## MoS2, free-standing 2D crystal
HSE06+SOC results
calculated bandgap: 2.26 eV